First-principles data

Compound; Space group; Method; Result; experiment
RbScO2; R-3m; DFT (r2SCAN); "ρ_calc 4.60 g/cm3; signed distance to the hull of all other phases (positive above) -22 meV per atom; cohesive energy 5.53 eV/atom"; -
CuSe3Br; Pmna; r2SCAN+rVV10; "ρ_calc 5.07 g/cm3; signed distance to the hull of all other phases (positive above) 13 meV per atom; cohesive energy 2.92 eV/atom"; -
BaCu; Pnma; DFT (r2SCAN); "ρ_calc 4.74 g/cm3; signed distance to the hull of all other phases (positive above) 46 meV per atom; cohesive energy 2.96 eV/atom; Fermi-level density of states 0.59 per eV per atom"; -
Li3Ir4Ga8; Pm-3m; DFT (r2SCAN); "ρ_calc 10.39 g/cm3; signed distance to the hull of all other phases (positive above) 6 meV per atom; cohesive energy 4.24 eV/atom; Fermi-level density of states 0.42 per eV per atom"; -
Cs2WBr6; Fm-3m; vdW-DF-cx; "ρ_calc 5.19 g/cm3; signed distance to the hull of all other phases (positive above) -27 meV per atom"; -
CuNbMoS4; Pm; DFT (r2SCAN); "ρ_calc 5.14 g/cm3; signed distance to the hull of all other phases (positive above) 15 meV per atom; cohesive energy 4.95 eV/atom"; -
BaPtGa; P213; DFT-PBEsol; "ρ_calc 8.46 g/cm3; Fermi-level density of states 0.69 per eV per atom"; -
Pd3Pb; Pm-3m; r2SCAN+rVV10; "ρ_calc 13.16 g/cm3; signed distance to the hull of all other phases (positive above) -70 meV per atom; cohesive energy 4.44 eV/atom; Fermi-level density of states 0.18 per eV per atom"; density 13.32 g/cm³ (synthetic)
AcN; Fm-3m; DFT (r2SCAN); "ρ_calc 9.44 g/cm3; signed distance to the hull of all other phases (positive above) 5 meV per atom; cohesive energy 5.44 eV/atom; Fermi-level density of states 0.03 per eV per atom"; -
K3Pb2F11; I4/m; DFT (r2SCAN); "ρ_calc 4.15 g/cm3; signed distance to the hull of all other phases (positive above) 49 meV per atom; cohesive energy 3.61 eV/atom"; -
CeB2C; R-3m; r2SCAN+rVV10; "ρ_calc 6.10 g/cm3; signed distance to the hull of all other phases (positive above) -39 meV per atom; cohesive energy 6.77 eV/atom; Fermi-level density of states 0.51 per eV per atom"; -
K2Na3La3O7; P3m1; DFT (r2SCAN); "ρ_calc 4.19 g/cm3; signed distance to the hull of all other phases (positive above) 79 meV per atom; cohesive energy 4.93 eV/atom"; -